DFT results

Q: What does r²SCAN give for Na3La(O2)3 [P1]?
A: The formation enthalpy is -1.63 eV/atom.